{"formula": "cubic AcSCl(110) surface", "sg": "F4̄3m", "case": "22.1 Å film", "xc": "r2SCAN", "surface energy [J/m²]": 0.5}
{"formula": "rhombohedral BiOsBa₂O₆", "sg": "R3̄", "case": "substitutional chlorine impurity at the oxygen site, 1 in 18", "xc": "PBEsol", "remark": "not the ground state", "substitution energy [eV]": 1.9}